Compound; Symmetry; Case; Method; Remark; Energy of solution ΔE_sol (ZPE not included) [eV]; Dissolution energy with r2SCAN zero-point correction [eV]
VSi₂; P6₂22; phosphorus trapped by the silicon vacancy, P coordination: 5 V + 9 Si, vacancy E_f included, P ref.: PH₃ with H₂ evolved, Si ref.: pure element; r2SCAN+rVV10 on rescaled r2SCAN geometries; not checked against measurements; -0.24; -0.43
RhSi; Pnma; helium trapped by the silicon vacancy, He adjacent to 4 Rh, incl. Si vacancy formation, μ_He from He(g), μ_Si from pure Si; r2SCAN+rVV10 on rescaled r2SCAN geometries; not checked against measurements; 4.49; 4.56